Calculated properties

At the DFT-HSE06 level, In3AlAs2Sb2 [#35] (-0.5% uniaxial strain along [010]) shows a frequency of the lowest Γ-point optical mode (negative values denote imaginary frequencies) of 47.42 cm⁻¹.